Calculated properties

With r2SCAN+U fit to orders, we obtain for CoVO3 (P-1) (transition: Néel) a magnon bandwidth W from a fit to the energies of magnetic configurations of 108 meV and a magnon velocity vm by energy-mapping analysis of 8.0 km s⁻¹.
Calculations on Ba3WO6 (P2_1/c) with r²SCAN yield a computed VBM–CBM gap of 3.28 eV.
Calculations on LiOH (P6_3mc) with r2SCAN+rVV10 yield a formation energy of -1.57 eV atom⁻¹. In experiments on LiOH (P4/nmm), the formation enthalpy is -487.5 kJ/mol (298 K, reaction-solution calorimetry).
Calculations on Cs3LiS2 (P21/m) with r²SCAN yield a density of 3.68 g cm⁻³, a ΔE vs. competing phases of 37 meV/atom and a cohesive energy per atom of 2.86 eV atom⁻¹.